Simulation summary

LDA predicts that Pt₄S₃Se₃Te₂ (Cm, #8) (remark: doubtful: it includes the strain energy of another functional's geometry) has a heat of formation of -0.37 eV/atom.
SevenNet-0 (machine-learned potential) predicts that CoIr₂Nb (P4/mmm, #123) has a volume per atom of 14.2 Å3/atom.
PBEsol predicts that VCuO₃ (Im3̄, #204) has a real refractive index (589 nm) of 1.649 and a real refractive index (193 nm) of 1.777.
PBEsol predicts that MgTiN2 (P3m1) has a heat of formation of -1.29 eV/atom.
HSE06 predicts that BiCd₂AcO₆ (R3, #146) (-1.2% biaxial strain in the (0001) plane) has a me* of 0.29 m₀.
HSE06 gives Sn3Si5C8 (P3m1) (at 1.5 GPa) a calculated electronic band gap of 0.00 eV.
r²SCAN+D3(BJ) gives Sn2SSe3 (C2/m) (C2/m order with 39% unlike pairs) an E_rel (reference: Cm ordering, 50% unlike pairs) of -1.009 meV/atom.
PBEsol gives PdZrCa₂O₆ (Fm3̄m, #225) (remark: doubtful) an orientationally averaged effective hole mass (harmonic average) of 1.850 m₀.